Compound, Symmetry, Case, expt., Method, Remark, Result
GaAl2AsSb2, P3m1, "Sn substituting for As (next to 4 Al), 1 in 8", -, HSE, -, theoretical width of the largest electronic gap close to EF 0.358 eV; theoretical energy gap between occupied and unoccupied states 0.000 eV
Ti3TaW4, Cmm2, "(100) facet, 7.9 Å slab", -, r²SCAN, -, mean nearest-neighbour distance 2.617 Å; z_max − z_min of the slab's atomic positions 6.377 Å; minimum distance between any two atoms 2.467 Å
MoPt6Ni5, -, "(001) film, about 11 Å thick ({110} on the underlying tetragonal axes), with Co for the outermost Ni", -, GGA-PBEsol, -, theoretical Eg 0.00 eV
IrIn2, Fm-3m, -, -, PET-MAD-S 1.6 (machine-learned potential), -, mean atomic volume 21.6 A^3/atom
wurtzite CdTe, P6_3mc, "(10-10) facet, 11.9 Å slab", "CdTe (phase not stated): ionisation energy = 5.78 eV (p-type, quoted as hole affinity)", r²SCAN, -, ionisation energy 5.54 eV
Hg3Se2Te, Cc, "(010) facet, 20.0 Å slab", -, r2SCAN+D4+SOC, doubtful: it includes the strain energy of another functional's geometry, γ_surf 0.25 J/m²
WMo2CrN4, P-6m2, "neutral missing W atom, 32-atom supercell, referenced to the pure elements", -, PET-OMat-S (machine-learned potential), -, formation energy 1.06 eV
InGaCl6, -, sheet, -, HSE, -, EA 3.57 eV